Calculated properties

| Crystal | Symmetry | Theory | Highest longitudinal-optic (LO) polar mode frequency [cm-1] |
|---|---|---|---|
| Y2ZnRhO6 | P2_1/c, no. 14 | PBEsol+U | 636 |